With PBEsol, we obtain for CdAl₄As₄Se (space group R3m, No. 160) an elastic constant C33 of 132.1 GPa, an elastic constant C44 of 28.35 GPa, a Poisson's ratio (Hill average) of 0.289, a longitudinal speed of sound in a polycrystal of 5.173 km/s, a transverse speed of sound in a polycrystal of 2.818 km/s and an elastic Debye temperature of 325.7 K.
Calculations on TiVO4 (space group C2221) with HSE06 (remark: doubtful: it includes the strain energy of another functional's geometry) yield a formation energy of -2.89 eV per atom.